crystal  symmetry  method  lattice constant a [Å]  lattice constant c [Å]  density [g/cm³]  mean distance to the nearest neighbour [Å]  shortest distance between two atoms [Å]
HfNb2  P-3m1  DFT (PBEsol)  4.702  5.844  10.81  2.851  2.844